Compound  Space group  Case  Method  Remark  Result  observed
hexagonal ScHf3Zr2  P-62m  Zr_Sc (q = 0) defect, 48-atom simulation cell  r²SCAN  -  average nearest-neighbor outward relaxation at the defect site -0.002 Å; maximum displacement of a host atom from its unrelaxed position 0.005 Å  -
cubic Ba2YAuO6  Fm-3m  Se_O defect, site fraction 1/24  HISS  -  calculated max. energy gap near EF 2.663 eV; calculated gap between the highest occupied and lowest unoccupied levels 2.663 eV  -
triclinic Ga7BAs4Sb4  P1  As_Sb (q = 0) defect (site 2 of 4), vs. pure elements, 32 atoms/cell  r²SCAN+D3(BJ)+SOC  doubtful: it includes the strain energy of another functional's geometry  formation energy -0.30 eV  -
1T-PtS2  P-3m1  -  r²SCAN+rVV10  -  calculated max. energy gap near EF 0.852 eV; calculated gap between the highest occupied and lowest unoccupied levels 0.852 eV  band gap 0.95 eV (layer-type structure)
Pb2Cd2SnSe5  R-3m  (100) surface, 10.7 Å film  HSE06  -  nearest-neighbor distance averaged over all atoms 2.712 Å; film thickness t from the outermost nuclear positions 10.84 Å; smallest interatomic separation 2.535 Å  -
Zr2V3Ru  P63/mmc  (10-10) surface, 4.5 Å film  r²SCAN  -  E_vac − EF 3.43 eV  -
trigonal Cs2ThI6  P-3m1  (0001) facet, 13.7 Å thick layer  r²SCAN  -  IP 6.16 eV  -
NiRhF6  R-3  neutral F interstitial, 32-atom cell  r²SCAN  -  net spin magnetization integrated over the cell 11 μ_B; highest spin moment of any atom 1.802 μ_B  -
Pt7Cu  Fm-3m  Rh substituting for Pt (next to 12 Pt), 1 in 28  r²SCAN+rVV10  -  density of states within about 0.4 eV of the Fermi energy 1.123 states/eV per atom  -
Ni3Al2  Fdd2  Pt substituting for Ni (site 1 of 2), 1 in 18  HSE12s  -  density of states within about 0.4 eV of the Fermi energy 0.360 states/eV per atom  -
Pt13Ag3  P-6m2  -  LDA  -  density of states within about 0.4 eV of the Fermi energy 1.093 states/eV per atom  -
V3Pd2  I4/mmm  neutral V vacancy (13-fold site), 25-atom cell  HSE06  -  density of states within about 0.4 eV of the Fermi energy 0.617 states/eV per atom  -